crystal  space group  functional  remark  result  experiment
orthoferrite samarium ferrite  Pnma  r2SCAN+U  4f levels left out  theoretical minimum direct energy gap 2.67 eV  optical gap 2.06 eV
YAuO2  P63/mmc  HSE06  -  theoretical minimum direct energy gap 3.65 eV; bandgap calculated with spin–orbit coupling (SOC) 3.36 eV; theoretical minimum vertical band gap in the presence of SOC 3.36 eV  -
K2Sn(NH2)6  R-3  HSE06  -  theoretical minimum direct energy gap 3.84 eV; bandgap calculated with spin–orbit coupling (SOC) 3.84 eV; theoretical minimum vertical band gap in the presence of SOC 3.84 eV  -
CuTa2O6  Immm  r2SCAN+U  -  theoretical minimum direct energy gap 2.10 eV; bandgap calculated with spin–orbit coupling (SOC) 1.87 eV  CuTa2O6 (phase not stated): band gap 2.4 eV (approximate)
BeBrF  P21/c  HSE06  -  theoretical minimum direct energy gap 6.86 eV; bandgap calculated with spin–orbit coupling (SOC) 6.82 eV  -
NaTlCrO4  P21/m  r2SCAN  -  theoretical minimum direct energy gap 3.08 eV; bandgap calculated with spin–orbit coupling (SOC) 2.88 eV  -
yttrium(III) selenite  P-1  HSE06  -  theoretical minimum direct energy gap 5.55 eV; bandgap calculated with spin–orbit coupling (SOC) 5.53 eV  -
TlAgMoCl6  P21  HSE06  -  theoretical minimum direct energy gap 0.73 eV  -
double perovskite calcium magnesium tungstate  -  GW (G0W0 from r2SCAN)  -  theoretical minimum direct energy gap 5.61 eV; quasiparticle weight at the valence band maximum 0.76; quasiparticle renormalization factor Z at the CBM 0.80; bandgap calculated with spin–orbit coupling (SOC) 5.41 eV; theoretical minimum vertical band gap in the presence of SOC 5.51 eV  -
beta-Gd2B4O9  -  HSE06  -  theoretical minimum direct energy gap 7.27 eV  -
K2Bi2PaS6  C2/m  r2SCAN+rVV10  -  theoretical minimum direct energy gap 0.82 eV; bandgap calculated with spin–orbit coupling (SOC) 0.11 eV  -
CdCoF6  R-3  HSE06  -  theoretical minimum direct energy gap 3.76 eV  -